Computed values

crystal	case	method	remark	result
Sb atom on the Si site of a Si dangling bond backed by three N, near the interface of Si₃N₄ on the polar faces of Al₀.₂₅Ga₀.₇₅N	5.1 Å from the N-face Al₀.₂₅Ga₀.₇₅N (0001̄) interface (interface 2) into the amorphous Si₃N₄	HISS	one site in one model; a metastable level in HSE06; its depth differs with its charge; the same calculation in HSE06 missed its lab check	energy of the +1/0 transition level relative to the valence-band edge of Al₀.₂₅Ga₀.₇₅N 1.67 eV
nitrogen vacancy (V_N) in the vicinity of the Al₂O₃/Al₀.₂₅Ga₀.₇₅N(0001) interface	1.5 Å from the Al₂O₃/Ga-face Al₀.₂₅Ga₀.₇₅N(0001) interface (interface 1), on the Al₀.₂₅Ga₀.₇₅N side	HISS	one site in one model; a metastable level in HSE06; the defect moves or rebonds away from this site; includes a wider rearrangement of the stack; an unsure charge correction; the same calculation in HSE06 missed its lab check	energy of the +2/+1 transition level relative to the valence-band edge of Al₀.₂₅Ga₀.₇₅N 2.14 eV